Rb₂Cd₂OSe₂ (#2) by MACE-MPA-0 (machine-learned potential) -> volume 28.2 Å³/atom